DFT results

formula, symmetry, case, theory, remark, result
Ta₃V₃GaGe, "R3, rhombohedral", -0.75% biaxial strain parallel to (101̄0), GGA-PBEsol, -, density of states within about 0.2 eV of the Fermi energy 1.438 states/eV per atom; strain energy per atom 0.765 meV atom⁻¹; mean biaxial stress (tension positive) -1.639 GPa
CuGeO₂, "P4/nmm, tetragonal", under 7.5 GPa, DFT-LDA, -, density of states within about 0.2 eV of the Fermi energy 0.390 states/eV per atom
Cr2FeRuN, P4/mmm, -, PW91, -, density of states within about 0.2 eV of the Fermi energy 1.183 states/eV per atom
NaAg₂, "Fd3̄m, cubic", under 2.5 GPa, PW91, -, density of states within about 0.2 eV of the Fermi energy 0.270 states/eV per atom; modulus of rigidity (Hill average) 30.30 GPa; Hill-averaged Young's modulus 79.11 GPa; elastic stiffness coefficient c11 97.51 GPa; elastic stiffness coefficient c12 52.95 GPa; elastic stiffness coefficient c44 37.23 GPa
CaPb2, P63/mmc, -2% biaxial strain in the (0001) plane, r2SCAN meta-GGA, -, density of states within about 0.2 eV of the Fermi energy 0.418 states/eV per atom; strain energy per atom 9.065 meV atom⁻¹; mean biaxial stress (tension positive) -2.173 GPa
MoReTe4, -, sheet, PW91, -, density of states within about 0.2 eV of the Fermi energy 0.373 states/eV per atom
GaAlPSb, R3m, -, PW91, doubtful, density of states within about 0.2 eV of the Fermi energy 0.033 states/eV per atom
Zr₆CN₃, "R3, rhombohedral", +2.25% axial strain in the [0001] direction, GGA-PBE, -, density of states within about 0.2 eV of the Fermi energy 0.632 states/eV per atom; strain energy per atom 6.723 meV atom⁻¹; σ_uniaxial (tensile > 0) 6.437 GPa